Simulation summary

- BiNi6Ti in P4/mmm: MACE-MPA-0 (machine-learned potential) lowest optical phonon at the zone centre (negative if imaginary) 83.77 cm⁻¹
- PbGe3Si14C2 in Pm, (100) plane strained biaxially by +1%: HSE06 calculated band gap 0.16 eV
- TiTaO4 in I-4m2: PBEsol density of states within about 0.2 eV of the Fermi level 0.659 states/eV per atom, spin polarisation near the Fermi level 78.04 %, largest spin moment on one atom 0.557 μB
- BiLaMg2O6 in R3, R3 atomic arrangement with 62% mixed pairs: HSE06 volume 12.8 Å³/atom
- AlRh6Zr in P4/mmm: PBEsol (remark: without LO-TO splitting) highest zone-center phonon 287 cm-1
- Cu6TaTi2 in P6/mmm, 3 GPa: r²SCAN lattice constant a 7.282 Å, lattice constant c 2.545 Å, density 9.350 g/cm³, mean distance to the nearest neighbour 2.451 Å, shortest distance from Cu to its first shell of neighbours 2.404 Å, longest distance from Cu to its first shell of neighbours 2.751 Å
- SbTeSe4 in C2/m: RPA@r2SCAN energy relative to the P2/m order 1.644 meV/atom
- ZnMg3STeSe2 in Amm2: PET-OMAD-S (machine-learned potential) formation energy -0.95 eV/atom